Simulation summary

Q: What does SevenNet-0 (machine-learned potential) give for YSc₂Al₂N₅ (yttrium scandium aluminum nitride) (R3m) (remark: without LO-TO splitting)?
A: The top optical phonon is 681 cm⁻¹.